{"compound": "GaAlPSb", "space_group": "R3m", "system": "neutral Ga_Al center, supercell size: 28 atoms, reference: pure elements", "method": "MACE-MPA-0 (machine-learned potential)", "formation energy [eV]": 0.28}
{"compound": "(100) Pd2GeSi surface", "space_group": "Pmn21", "system": "film 7.0 angstroms in thickness", "method": "DFT (PBE)", "surface energy [J/m²]": 1.18}
{"compound": "CaPbTi2O6", "space_group": "Pmm2", "method": "DFT (PBEsol)", "mean electronic relative permittivity": 5.788, "long-wavelength refractive index (mean over directions)": 2.406}
{"compound": "HfZrC2", "space_group": "R-3m", "method": "DFT (r2SCAN)", "density of states within about 0.2 eV of the Fermi level [states/eV per atom]": 0.128}